{"compound": "Nb8Sn(110) surface", "space_group": "I4/mmm, No. 139", "system": "slab thickness = 13.9 Å", "method": "HSE06", "density of states within about 0.2 eV of the Fermi level [states/eV per atom]": 0.943}
{"compound": "Sr2HfBiO6", "space_group": "P21/c", "system": "(010) surface, 8.9 Å film", "method": "r2SCAN+rVV10", "surface energy [J/m2]": 1.05}
{"compound": "NaLuPo2", "space_group": "R-3m, No. 166", "method": "r²SCAN", "formation energy [eV/atom]": -1.23}
{"compound": "SrRhAuGa2", "space_group": "Cmme", "method": "r²SCAN", "density of states within about 0.4 eV of the Fermi level [states/eV per atom]": 0.375}
{"compound": "Ba2CuAsO", "space_group": "P21/m", "method": "SOGGA11", "hole mass (harmonic mean over directions) [m_e]": 0.427}
{"compound": "BNbO4", "space_group": "F-43m, No. 216", "system": "P-for-O substitution, sublattice concentration 1/16", "method": "r²SCAN", "net spin moment of the cell [μB]": 1, "largest spin moment on one atom [μB]": 0.358}
{"compound": "RuO2 (ruthenium dioxide)", "space_group": "Pa-3, No. 205", "method": "OFR2", "density of states within about 0.4 eV of the Fermi level [states/eV per atom]": 0.538}
{"compound": "MgHg3S3Se(11-20) surface", "space_group": "R3m, No. 160", "system": "slab thickness = 10.4 Å", "method": "r2SCAN+rVV10", "remark": "doubtful: it includes the strain energy of another functional's geometry", "surface energy [J/m2]": 0.41}
{"compound": "AgZnPO4 (silver zinc phosphate)", "space_group": "I-4, No. 82", "method": "r2SCANh", "calculated widest gap near the Fermi level [eV]": 3.357, "calculated gap between filled and empty levels [eV]": 3.357}
{"compound": "Sr8BiSb3O2", "space_group": "Amm2, No. 38", "method": "r2SCAN+D4", "remark": "doubtful: it includes the strain energy of another functional's geometry", "formation energy [eV/atom]": -1.81}
{"compound": "ordered Sn0.6Si0.1Ge0.3", "space_group": "Imm2, No. 44", "method": "AM05", "remark": "doubtful: it includes the strain energy of another functional's geometry", "energy of mixing from Sn3Si2 and Sn3Ge2 in the Imm2 structure [meV/atom]": -2.255}
{"compound": "Ti4SnSiN2", "space_group": "P-6m2, No. 187", "system": "P-for-N substitution, sublattice concentration 1/8", "method": "vdW-DF3-opt1", "remark": "doubtful: it includes the strain energy of another functional's geometry", "substitution energy [eV]": 3.07}
{"compound": "NbMo4(010) surface", "space_group": "Fmmm, No. 69", "system": "slab thickness = 6.7 Å", "method": "N12", "remark": "doubtful: it includes the strain energy of another functional's geometry", "surface energy [J/m2]": 3.07}
{"compound": "ErCo2Si2", "space_group": "I4/mmm, No. 139", "method": "PBEsol+SOC", "magnetic moment [μB/atom]": 0.49}
{"compound": "Rh4Co", "space_group": "R-3m", "system": "(10-11) surface, 9.2 Å film", "method": "MACE-MPA-0 (machine-learned potential)", "surface energy [J/m2]": 2.21}
{"compound": "Al4B3P3As4", "space_group": "R3m, No. 160", "method": "HSE06", "calculated widest gap near the Fermi level [eV]": 1.251, "calculated gap between filled and empty levels [eV]": 1.251}